Calculated properties

According to PBEsol, Hf3Zr3Ga2O2 [Cm] has an average DOS within approximately ±0.4 eV of the Fermi level of 0.540 states/eV per atom and a Zr3GaO–Hf3GaO mixing energy (Cmcm endmembers as reference) of 2.374 meV atom⁻¹.
At the PBEsol level, Cd substituting for Ir in IrAl3 [P63/mmc] (12.5% Cd) shows an average DOS within approximately ±0.4 eV of the Fermi level of 0.304 states/eV per atom.
According to optB88-vdW, L12 Pt3Sn [Pm-3m, No. 221] has an average DOS within approximately ±0.4 eV of the Fermi level of 0.338 states/eV per atom.
According to r2SCAN, the point defect Sn(S) (q = 0) (site 2 of 6) in HfS3SnTe [Cm, No. 8] (24-atom cell) (remark: doubtful: the average over energy may be far from the value at the Fermi level itself, and can even change the other way) has an average DOS within approximately ±0.4 eV of the Fermi level of 0.141 states/eV per atom.
According to r2SCAN, Cu2LaSbSn [Cmme, No. 67] has an average DOS within approximately ±0.4 eV of the Fermi level of 0.194 states/eV per atom.
At the HISS level, V substituting for Nb (site 2 of 2) in NbIr [Pmma] (1 in 12) shows an average DOS within approximately ±0.4 eV of the Fermi level of 0.578 states/eV per atom.
According to r2SCAN+SOC, a vanadium-on-tungsten substitution in C5Nb4W2 [C2, No. 5] (25% V) has an average DOS within approximately ±0.4 eV of the Fermi level of 0.393 states/eV per atom.
At the PBEsol level, Co3ScTi2 [P4/mmm, No. 123] shows an average DOS within approximately ±0.4 eV of the Fermi level of 1.007 states/eV per atom and a largest atomic spin magnetic moment of 0.009 μ_B.
According to r2SCAN, the point defect La(Ca) (q = 0) (site 1 of 2) in Ca3LaSn12 [P4/mmm, No. 123] (32-atom cell) has an average DOS within approximately ±0.4 eV of the Fermi level of 0.441 states/eV per atom.
According to r2SCAN, the point defect Ni(Ti) (12-fold site) in Se4Ti5 [I4/m, No. 87] (1 in 15) has an average DOS within approximately ±0.4 eV of the Fermi level of 0.732 states/eV per atom.
At the LDA level, CrMoTa4 [P4/mmm, No. 123] shows an average DOS within approximately ±0.4 eV of the Fermi level of 1.033 states/eV per atom.
At the r2SCAN level, Pt substituting for Au (site 1 of 2) in Pd12Au3Sb [P4/mmm] (1 in 6) shows an average DOS within approximately ±0.4 eV of the Fermi level of 1.097 states/eV per atom.